Computed values

| Crystal | Space group | Case | Theory | Remark | Result |
|---|---|---|---|---|---|
| one Fe atom on a free-standing pristine WS$_2$ monolayer with the trigonal prismatic 1H structure | - | relaxed adsorbed position, 81 atoms per periodic cell of the sheet | HSE06+rVV10 on r²SCAN+rVV10 geometries | - | highest occupied molecular orbital (HOMO) energy with respect to the vacuum on the atom's side of the sheet -4.94 eV; energy of the lowest unoccupied state referenced to the atom-side vacuum level -3.61 eV |
| bare amorphous InGaZnO4 | - | - | r²SCAN+rVV10 | one small patch, and a learned potential made the glass; a thin slab's edges, which may be those of its other face | E$_V$ relative to E$_{vac}$ -7.22 eV; vacuum-aligned conduction band minimum -5.28 eV |
| H_i defect in amorphous Ga-Zn oxide, cation ratio Ga:Zn = 1:1 | - | charge -1 (hydroxyl), O–Zn bond lengths 1.96 and 2.08 Å, H to next O 2.04 Å | r2SCAN | a learned potential made the glass; this method's wavenumbers just missed their lab check | harmonic O–H bond-stretching wavenumber 3629 cm^-1; O-H bond length 0.970 Å; net atomic charge of H from Bader analysis 0.60 e |
| gas-phase reaction Al(CH3CH(CH3)O)(CH3)2 + Si(OH)2(OSiH3)2 → Al(OSi(OH)(OSiH3)2)(CH3CH(CH3)O)(CH3) + CH4 | - | second reactant: a molecular model of a geminal silanol; surface modeled: silica | ωB97M-V//ωB97X-D3(BJ) | not checked against measurements; the new group bends back onto the metal, which a surface may not allow | heat of reaction ΔH at 298 K -178.8 kJ/mol; free enthalpy of reaction Δ$_r$G at 100 °C and 1 bar -137.4 kJ/mol; free enthalpy of reaction Δ$_r$G at 200 °C and 1 bar -127.0 kJ/mol; free enthalpy of reaction Δ$_r$G at 300 °C and 1 bar -116.7 kJ/mol; free enthalpy of reaction Δ$_r$G at 400 °C and 1 bar -106.3 kJ/mol |
| clean (110) facet of Mo | - | reaction [C8H17S]* + Mo(CO)6 → [C8H17S]Mo(CO)5* + CO at a full inhibitor layer of 1-octanethiol (bound by OctSH → C8H17S* + ½ H2; 5.9 per nm²), 1.54 nm² supercell | r²SCAN+rVV10 | not checked against measurements; other bonds change too | E(separated products) − E(separated reactants) 2.46 eV |
| bare NiSi(010), in the setting Pnma, whose b is the shortest axis | - | Cl atom (in Cl4W; bonded to W; one of 2 alike) of reacted WCl6 (split into Cl4W (on Ni and Si) and 2 × Cl (on Si)), coverage 0.89 per nm² | r²SCAN on r²SCAN+rVV10 geometries | the thin slab distorts; the surface is metastable, as it has a lower form; other products may be lower | ground-state QTAIM charge of Cl -0.53 e; final-state partial charge on Cl from Bader analysis, including the charge of the core hole 0.00 e; gain in QTAIM electron population of the adsorbate due to the core hole (exaggerates the charge transfer) 0.80; full span of initial-state Cl 2p3/2 XPS shifts within the set of like atoms (highest − lowest) 0.30 eV |
| diamond cubic Si | - | (O$_{i}$–Zn$_{Si}$) defect complex, charge -1, spin 1/2, about Cs symmetry, nucleus: Si with 1 O at 1.63 Å, 2 Si at 2.32 Å and 1 Zn at 2.48 Å, with the most spin | PBEsol on HSE06 geometries | - | ∫(ρ↑ − ρ↓) dV over the atom's Voronoi cell 0.196 electrons |
| a-SiO$_2$ slab with 4.1 surface OH per nm² | - | reaction OH* + EtOH → OEt* + H2O (EtOH = ethanol), 1.45 nm² supercell | r²SCAN+rVV10 | one patch of a glass that a learned potential made; the saddle covers only part of the step; the slab has a lower form | Bader charge of the reacting Si atom at the transition state 3.34 e |
| RuAl | Pm-3m | free-standing 0.43 nm thick (111) film, 5 atomic layers, both faces Al-terminated, 300 K, current along [10-1] | RPBE on rescaled r²SCAN geometries | not checked against measurements; functionals differ widely on its moments | Sharvin conductance per unit width 3.89 G₀/nm; ballistic conductance per unit cross-sectional area 0.692 ×10¹⁵ S/m²; ballistic conductance per area normalized to the bulk value 0.521; electrical conductivity normalized to the bulk value for the same constant relaxation time 0.317 |
| CH$_3$Cl(a) → CH$_3$(a) + Cl(a) step on the C49-TiSi$_2$(021) slab terminated by Si (bulk cell with a < c < b) | - | - | r²SCAN+rVV10//rev-vdW-DF2 | the same calculation in rev-vdW-DF2 missed its lab check | barrier height from the adsorbed reactant to the transition state 0.33 eV; transition-state energy referenced to the vapor-phase reactant 0.04 eV |
| bare monoclinic HfO2(-111) | - | N atom (in C2H6N; bonded to 2 C, and to Hf of the surface) of the adsorbed product of the step Hf(NMe2)4 → Hf(NMe2)3* + NMe2*, coverage 0.76 per nm² | r²SCAN ΔSCF on r²SCAN+rVV10 geometries | not checked against measurements; the product may have lower forms | N 1s ΔBE (ref.: N bound to 2 C and 1 Hf in gaseous Hf[N(CH3)2]4) -0.89 eV; initial-state component of the N 1s XPS chemical shift with respect to N bonded to 2 C and Hf in gaseous tetrakis(dimethylamido)hafnium 0.22 eV; part of the N 1s core-level shift arising from screening of the core hole, referenced to N bonded to 2 C and Hf in tetrakis(dimethylamino)hafnium vapor -1.11 eV |
| non-crystalline Si$_3$N$_4$ with 4.3 surface NH$_2$ and 4.3 surface NH per square nanometer | - | reaction N-H* + HfCl4 → N-HfCl3* + HCl at a full inhibitor layer of 2,2,6,6-tetramethyl-3,5-heptanedione (enol) (bound by Hthd + NH2* → C11H19O2* + NH3; 1.7 per nm²), 1.16 nm² supercell | HSE06-D3(BJ)//r²SCAN+rVV10 | not checked against measurements; its edge-sharing tetrahedra may be unusually reactive; one patch of a glass that a learned potential made; the slab has a lower form | E(separated products) − E(separated reactants) 1.08 eV |
| polar dissociation of an isolated FeI$_3$ molecule to FeI$_2$⁺ and I⁻ by electron impact | - | - | CCSD(T)//ωB97X-D3(BJ) | not checked against measurements; some of this molecule's thresholds have a large triples correction; a ground state's spin is unsure | 0 K thermochemical limit for the reaction 7.54 eV |
| wurtzite GaN with Y on 41.7% of the cation sites | - | stress-free, one quasi-random Ga28Y20N48 cell, single domain | r²SCAN+rVV10 | not checked against measurements | piezoelectric coefficient e$_{33}$ 2.07 C/m²; piezoelectric coefficient e$_{31}$ -0.67 C/m²; piezoelectric coefficient e$_{15}$ -0.37 C/m²; e31,f -1.99 C/m² |
| TiN(111), with a full layer of O in the places of the next N, and H on one O in three, carrying the product of Mo(CO)6 → Mo(CO)5* + CO | - | H2 adsorbed, 0.93 nm² supercell | optB88-vdW//r²SCAN+rVV10 | not checked against measurements; the precursor's own reaction is doubtful | adsorption energy for molecular (undissociated) adsorption, negative if favourable -0.14 eV |
| Hf$_5$Si$_3$ | P6$_3$/mcm | r2SCAN-relaxed structure | r²SCAN+SOC + Boltzmann transport with a constant mean free path | the same calculation in r2SCAN missed its lab check; the mean Hall coefficient's sign depends on the scattering that is assumed | ordinary Hall coefficient for B ∥ a and ω$_{cτ}$ ≪ 1 at 295 K (R$_H$ < 0 for electrons) -1.43 ×10⁻¹⁰ m³/C; ordinary Hall resistivity per unit field ρ$_H$/B at 295 K for weak B along c (negative for electron-like conduction) -1.30 ×10⁻¹⁰ m³/C; orientationally averaged weak-field ordinary Hall coefficient at 295 K -1.39 ×10⁻¹⁰ m³/C |